DFT results

formula; space group; system; functional; remark; result
As2Te3; P-1; Br substituting for Te (6-fold site), 1 in 21; rVV10; -; computed gap between filled and empty levels 0.000 eV
SrCa2Zn9; C2/m; Hg substituting for Zn (site 3 of 3), 1 in 27; r²SCAN; -; density of states within about 0.4 eV of the Fermi level 0.391 states/eV per atom
Pd7Ni5; -; (100)-oriented film, thickness ≈ 11 Å, Au substituted for the outermost Ni; GGA-PBEsol; -; computed band gap 0.00 eV
WSiO4; I41md; -; r2SCAN+rVV10; doubtful: it includes the strain energy of another functional's geometry; energy of mixing from SiO2 and WO2 in the P42/mnm structure 177.9 meV/atom
Nb2Ru2CN; #74; -; AM05; -; density of states within about 0.4 eV of the Fermi level 0.706 states/eV per atom
InPd2SnBi; C2/m; -; PET-OMat-S (machine-learned potential); -; energy of formation -0.35 eV per atom
In3Al2P3Sb2; #160; -; PET-OMat-S+D3(BJ) (machine-learned potential); -; bulk modulus 58 GPa
Rh4PdGa5; #123; -; GGA-PBEsol; -; "density of states within about 0.2 eV of the Fermi level 0.349 states/eV per atom; shear modulus (Hill average) 58.71 GPa; Young's modulus (Hill average) 160.4 GPa; elastic constant C11 291.1 GPa; elastic constant C12 143.4 GPa; elastic constant C13 172.2 GPa"